Y3Ru2Si3 (Cmcm) was studied in DFT (r2SCAN), where its CIE L* equals 71, its CIE a* equals 0.00, its colour coordinate b* equals 0.00 and its C* equals 0.00.

Au6GaGe (#2) was studied in DFT (r2SCAN), where its average atomic basin volume of gold from Bader analysis equals 19.1 Å^3, its average atomic basin volume of gallium from Bader analysis equals 12.8 Å^3 and its average atomic basin volume of germanium from Bader analysis equals 15.3 Å^3.

ordered YSb0.2As0.8 (#87) was studied in r2SCAN+rVV10, where its calculated fundamental gap including spin–orbit effects equals 0.00 eV.

Within r2SCAN+rVV10 shifted to the HSE06 gap, NaBaScBr6 (#163) is found to have a static index of refraction (electronic only) of 1.80, a high-frequency dielectric constant ε∞ of 3.23, a real part of the complex refractive index at 589 nm of 1.84, a long-wavelength birefringence of 0.000, a birefringence value (Δn) at λ = 589 nm of 0.001 and an Abbe's number of 25.

Within DFT (r2SCAN), Ba3In2PaO9 (#164) is found to have a saturation magnetisation μ_0M_s of 0.049 T and a P(EF) of -83 %.

Within r2SCAN+rVV10, ordered Hg0.5Cd0.5Te (#8) is found to have a Te 5p orbital occupancy per atom of 5.0 and a Te 5p-band center vs. VBM (occupied states) of -2.23 eV.

Within DFT (r2SCAN), MgTiPd6 (#123) is found to have a calculated energy gap of 0.00 eV.

KW3Cl9 (#162) was studied in r2SCAN+U, where its energy separation to the next valence band of the same spin equals 0.02 eV.

ScVO2(SeO3)2 (#14) was studied in DFT (r2SCAN), where its hull distance equals 7 meV/atom, its cohesive energy of the solid equals 4.99 eV atom⁻¹ and its crystallographic density Dx equals 3.60 g/cm3. In experiments on it, the density is 3.938 g/cm³ (α, calculated from X-ray cell).

Within DFT (r2SCAN), Pd5AuP (#123) is found to have a CIE L* of 79, a CIE a* of 1, a colour coordinate b* of 3 and a C* of 4.

Y2Cu2B2CN (#99) was studied in DFT (r2SCAN), where its V/N equals 12.2 Å3/atom.

Ho3Cu4Ge4 (#71) was studied in DFT (r2SCAN), where its Ho 5d orbital occupancy per atom equals 2.3, its occupied Ho 5d band centre relative to EF equals -2.84 eV, its Cu 3d orbital occupancy per atom equals 9.7, its occupied Cu 3d band centre relative to EF equals -3.36 eV, its Ge 4s orbital occupancy per atom equals 1.4 and its occupied Ge 4s band centre relative to EF equals -9.05 eV.

Y2RuPd (#225) was studied in DFT (r2SCAN), where its average QTAIM charge of Y equals 1.58 e, its average QTAIM charge of Ru equals -1.72 e and its average QTAIM charge of Pd equals -1.43 e.

La2Pd8B (#38) was studied in DFT (r2SCAN), where its magnitude of the B quadrupole coupling constant equals 0.939 MHz and its frequency of the uppermost B NQR line equals 0.511 MHz.

Within DFT (r2SCAN), Cu3Ag (C2/m) is found to have a Cu 3d orbital occupancy per atom of 9.8, an occupied Cu 3d band centre relative to EF of -2.83 eV, an Ag 4d orbital occupancy per atom of 9.8 and an occupied Ag 4d band centre relative to EF of -5.24 eV.

Within r2SCAN+rVV10, Cs2TcBr5F (I4mm) is found to have a Cs 5p orbital occupancy per atom of 6.0, a Cs 5p-band center vs. VBM (occupied states) of -6.60 eV, a Tc 4d orbital occupancy per atom of 5.1, a Tc 4d-band center vs. VBM (occupied states) of -2.60 eV, a Br 4p orbital occupancy per atom of 5.4 and a Br 4p-band center vs. VBM (occupied states) of -1.56 eV.